Simulation summary

formula & symmetry & case & functional & remark & result \\
\hline
Ag2TeCl6 & R-3 & sheet, 1 layer & rev-vdW-DF2 & - & E$_{vac}$ − E$_{VBM}$ 7.04 eV \\
Zr2TaSeS4Te & Cm & - & rVV10 & - & cell volume per atom 24.1 A^3/atom \\
ScPtGa & #189 & W on the Sc site (WSc), 11.1% W doping & HSE06 hybrid DFT & - & average DOS within approximately ±0.4 eV of the Fermi level 0.408 states/eV per atom \\
SrAgCu$_2$Sb$_2$ & #164 & (10$\bar{1}$0) facet, slab thickness = 15.2 Å & HISS & doubtful: it includes the strain energy of another functional's geometry & surface energy 0.73 J/m^2 \\
Sc5Pt4Ga & P4/mmm & (110) surface, 7.0 Å film & r2SCAN meta-GGA & - & surface energy 1.29 J/m^2 \\
Ca2YZn3 & - & (110) film, about 8 Å thick, with Mg for the outermost Ca & HSE06 hybrid DFT & - & work function Φ 3.57 eV \\
KMnF$_6$ & #166 & - & r2SCAN meta-GGA & - & calculated VBM–CBM gap 0.00 eV \\
Ti$_2$GaN MAX phase & - & Cr on the Ga site (CrGa), on 1 of 8 sublattice sites & HSE12s & - & average DOS within approximately ±0.4 eV of the Fermi level 0.317 states/eV per atom; spin polarization around the Fermi energy -2.58 %; total spin moment m$_s$ of the cell 3.163 Bohr magnetons; maximum site-projected spin moment 3.976 Bohr magnetons \\
ordered Na$_{0.5}$Li$_{0.5}$MnCl$_3$ & #146 & - & GGA-PBEsol & - & volumetric mass density 2.761 g/cc; average nearest-neighbor distance 2.503 Å; a-axis length 6.426 Å; unit cell dimension c 17.79 Å; mean bond length at the Na site for 6-fold coordination 2.766 Å; mean bond length at the Li site for 6-fold coordination 2.608 Å \\
Y$_2$ZrAs$_3$ & #139 & (110) facet, slab thickness = 11.3 Å & HSEsol & - & work function Φ 3.55 eV \\
Y$_3$SnGe$_3$ & #63 & - & SG4 & - & average DOS within approximately ±0.4 eV of the Fermi level 0.353 states/eV per atom; alloy formation enthalpy from the Cmcm parent compounds Y$_3$Ge$_4$ and Y$_3$Sn$_4$ -29.23 meV/atom \\
Ca$_2$YCu$_9$ & #12 & - & r²SCAN+SOC & - & average DOS within approximately ±0.4 eV of the Fermi level 0.482 states/eV per atom \\
RuNi$_5$Cu$_2$ & #71 & - & DFT-LDA & - & average DOS within approximately ±0.4 eV of the Fermi level 1.596 states/eV per atom; spin polarization around the Fermi energy -1.84 %; maximum site-projected spin moment 0.049 Bohr magnetons \\
La$_3$Ag$_3$In & #2 & (010) facet, slab thickness = 11.2 Å & SevenNet-0 (machine-learned potential) & - & surface energy 0.50 J/m^2 \\
D022 NbAl3 & I4/mmm & Sc substituting for Al (site 2 of 2), 1 in 27 & HSE06 hybrid DFT & - & average DOS within approximately ±0.4 eV of the Fermi level 0.139 states/eV per atom \\
Ti6VFe2Pt3N3 & C2/m & - & MACE-MPA-0 (machine-learned potential) & - & transverse elastic wave velocity in the polycrystal 2.994 km/s; elastic-constant Debye temperature T$_D$ 426.9 K \\
Pt$_2$TiPdSiGe & #99 & - & GGA-PBEsol & - & cell volume per atom 15.3 A^3/atom \\
Cu2ZnSiSe4 & Pmn21 & C substituting for Si, 1 in 4 & r2SCAN meta-GGA & - & a-axis length 7.670 Å; unit-cell edge length b 6.703 Å; unit cell dimension c 6.391 Å; mean distance between the dopant and its 4 nearest neighbours 2.045 Å; relative change in mean atomic volume -2.796 % \\
W3Mo5N4 & Pmm2 & neutral Mo vacancy (site 2 of 5), 24-atom cell, from the pure elements & r²SCAN-L & doubtful: it includes the strain energy of another functional's geometry & formation energy 1.00 eV \\
KCrS$_2$ & #164 & (10$\bar{1}$0) facet, slab thickness = 6.2 Å & r2SCAN meta-GGA & - & electron affinity (EA) 4.02 eV \\
WSnS$_3$Se & #44 & - & r²SCAN+SOC & - & cell volume per atom 23.4 A^3/atom \\
ScPd$_{14}$Ag & #123 & neutral Pd monovacancy (VPd) (site 2 of 5), 32-atom supercell & HSE06 hybrid DFT & - & average DOS within approximately ±0.4 eV of the Fermi level 0.798 states/eV per atom \\
Ba$_2$SrGe$_6$ & #71 & (100) facet, slab thickness = 7.0 Å & r2SCAN meta-GGA & - & surface energy 0.68 J/m^2 \\
Y8CTe4Se3 & R-3m & neutral Y vacancy (13-fold site), 32-atom cell, from the pure elements & MACE-MPA-0 (machine-learned potential) & - & formation energy 1.59 eV \\
Ca$_3$Au$_2$AgIn$_3$ & #189 & (10$\bar{1}$0) facet, slab thickness = 6.8 Å & r2SCAN meta-GGA & doubtful & average DOS within approximately ±0.2 eV of the Fermi level 0.491 states/eV per atom \\
In2Ga2S3Se & R3m & neutral O interstitial, 32-atom cell, from the pure elements & r²SCAN+D3(BJ) & - & formation energy -0.09 eV \\
Pt$_3$Li & #166 & - & GGA-PBEsol & - & average DOS within approximately ±0.4 eV of the Fermi level 0.586 states/eV per atom \\
Ag$_2$SnTe$_3$ & #43 & (010) facet, slab thickness = 6.8 Å & HISS & - & E$_{vac}$ − E$_{VBM}$ 5.42 eV \\
Ge$_2$VF$_8$ & #12 & neutral F monovacancy (v$_\text{F}$) (next to 1 Ge and 1 V), 33-atom host supercell, chemical potentials taken from the elemental phases & rVV10 & - & formation energy 3.51 eV \\
RuCo$_3$ & #187 & - & DFT-LDA & doubtful: it includes the strain energy of another functional's geometry & formation energy 0.11 eV/atom \\
NiPd$_5$C$_2$ & #5 & - & r²SCAN+rVV10 & - & calculated VBM–CBM gap 0.00 eV \\
ordered Sc$_{0.375}$In$_{0.125}$Al$_{0.5}$N & #8 & neutral Al monovacancy (VAl) (site 2 of 4), 32-atom supercell & r2SCAN meta-GGA & - & average nearest-neighbor outward relaxation at the defect site 0.130 Å; largest atomic shift in the host crystal 0.169 Å \\